First-principles data

## t-selenium, ε_biax = -0.5% in the (0001) plane
r2SCAN+rVV10 results
ΔE vs. the undeformed cell: 0.177 meV/atom
mean biaxial stress (tension positive): -0.111 GPa

## CdZnSSe (P3m1), +1.2% biaxial strain in the (0001) plane
PBE results
ΔE vs. the undeformed cell: 1.831 meV/atom
mean biaxial stress (tension positive): 1.152 GPa

## CaH2O2, sheet, -3% biaxial strain in its plane
PBE results
ΔE vs. the undeformed cell: 9.370 meV/atom
mean in-plane stress (σ_xx + σ_yy)/2 (negative in compression): -2.044 N/m

## orthorhombic GeSi2O6 (C222), uniaxial strain ε = +0.5% along [100]
r2SCAN results
ΔE vs. the undeformed cell: 0.144 meV/atom
uniaxial stress (tension positive): 0.634 GPa

## tetragonal Hf2ZrTiO8 (P-42m), +1.5% uniaxial deformation along [100], cell otherwise fixed
PBEsol results
ΔE vs. the undeformed cell: 2.617 meV/atom
uniaxial stress (tension positive): 5.610 GPa

## hexagonal ScTlS2 (P6_3/mmc), +2% biaxial strain in (10-10), no Poisson relaxation
LDA results
ΔE vs. the undeformed cell: 8.033 meV/atom
mean biaxial stress (tension positive): 2.851 GPa

## InGaN2 (P3m1), +1.5% biaxial strain in the (11-20) plane
PET-OMAD-S (machine-learned potential) results
ΔE vs. the undeformed cell: 5.191 meV/atom
mean biaxial stress (tension positive): 4.122 GPa

## cubic rubidium hexaiodoplatinate (Rb2PtI6) (Fm-3m), ε_biax = +3% in the (001) plane
PET-MAD-S 1.6+D3(BJ) (machine-learned potential) results
ΔE vs. the undeformed cell: 3.198 meV/atom
mean biaxial stress (tension positive): 0.351 GPa

## MgZn2O3 (P-3m1), +4.5% biaxial strain in the (0001) plane
PBE results
ΔE vs. the undeformed cell: 37.35 meV/atom
mean biaxial stress (tension positive): 12.39 GPa

## monoclinic In3P2As (Cc), uniaxial strain ε = -1% along [001]
PBEsol results
ΔE vs. the undeformed cell: 0.736 meV/atom
uniaxial stress (tension positive): -0.821 GPa

## trigonal platinum disulfide (PtS2) (P-3m1), ε_biax = +1% in the (0001) plane
PBE+D3(BJ) results
ΔE vs. the undeformed cell: 2.607 meV/atom
mean biaxial stress (tension positive): 2.417 GPa

## dyscrasite (Ag3Sb) (Pmm2), [001]–[010] shear strain: +4.5%
SevenNet-l3i5 (machine-learned potential) results
ΔE vs. the undeformed cell: 1.845 meV/atom
shear stress: 0.636 GPa